AgAlSeS (#24)
functional: PBEsol
volume: 22.3 Å³ per atom

(110) Zn₃S₂Se surface (#36), 11.3 Å film
functional: HSE06
calculated band gap: 3.37 eV

tetragonal YC₂ (#139)
functional: HISS
density of states within about 0.4 eV of the Fermi level: 0.214 states/eV per atom

(010) MoAs₂ surface (#12), 4.9 Å film
functional: HSE06
calculated band gap: 0.00 eV
experiment: bulk MoAs2 (C2/m): band gap 0 eV (a metal, no gap)

triclinic BiTaO₄
functional: WC
remark: doubtful: it includes the strain energy of another functional's geometry
formation energy: -2.34 eV per atom

(110) GaAlNAs surface (#17), 7.1 Å film
functional: r²SCAN
ionization energy: 5.12 eV

Pd₃Sb₂ (#72)
functional: r²SCAN
volume: 19.1 Å³ per atom

(11-20) AuAg₂In surface (#164), 9.1 Å film
functional: HSE06
remark: doubtful: it includes the strain energy of another functional's geometry
surface energy: 0.59 J/m²

FrRb4H5 (Immm), (100) surface, 8.5 Å film
functional: PBEsol
surface energy: 0.25 J/m²

Ga₄Al₆P₅Sb₅ (#8), As atom occupying a P lattice site (site 4 of 5), 10% As
functional: HSE06
calculated widest gap near the Fermi level: 0.612 eV
calculated gap between filled and empty levels: 0.612 eV

NiZnGa (#47), neutral vacant Ni site, 36-atom cell, from the pure elements
functional: r²SCAN
formation energy: 1.46 eV

ordered Mn₃Ge₀.₅Si₀.₅ (#123), neutral antisite Si on the Mn sublattice (next to 8 Mn and 4 Si), 32-atom cell, from the pure elements
functional: PBEsol
formation energy: -0.71 eV